DFT results

PBEsol predicts that bromellite (beryllium monoxide) (+5.4% [0001]/[11̄00] shear strain) has a strain energy per atom of 8.579 meV/atom and a shear stress of 7.359 GPa.
PBEsol predicts that wurtzite ZnSe (P63mc) (+1% uniaxial strain along [11-20], other dimensions held) (remark: doubtful) has an ε_∞ (isotropic average) of 7.268 and a n_avg (long-wavelength limit, mean over directions) of 2.696. As measured, unstrained ZnSe (F-43m) has a refractive index of 2.41 (mid-infrared). As measured, unstrained ZnSe (cubic, F-43m) has an electronic permittivity of 5.9.
BLYP predicts that hexagonal trinickel nitride ((101̄0)-plane biaxial strain: +1.2%) has a calculated bandgap energy of 0.0 eV.
r2SCAN gives ordered ScTiSi₀.₂₅Ge₀.₇₅ (I4mm) a N(E) within ~0.4 eV of E_F of 0.782 states/eV per atom, an ω_max(Γ) of the simulation cell of 324.5 cm⁻¹ and an energy of mixing ΔE_mix (reference states: ScTiSi and ScTiGe, both in space group P4/nmm) of -0.113 meV/atom.